First-principles data

crystal; symmetry; case; theory; remark; mean electron effective mass [m_e]
Cs3RbTe2Cl8Br4; P-4m2; -; PBEsol; -; 0.51
CsC2N5; C2/c; -; r²SCAN+SOC; doubtful; 5.14
GaBAl3N5; Cm; -; PBEsol; -; 0.38
rubidium sodium copper arsenide RbNaCuAs; P21/m; -; TASK; -; 0.31
tin platinum oxide SnPt2O6; C2/m; -; mTASK; doubtful; 1.16
ordered SiSe0.5S0.5; P1; -; mTASK; -; 0.33
Sn2Ge2S3Se5; Pm; free-standing 2D crystal, 1 layer; rVV10; doubtful: the gap is so narrow that the bands may be inverted; 0.38
K2HfH6; P-62m; -; TASK; -; 1.79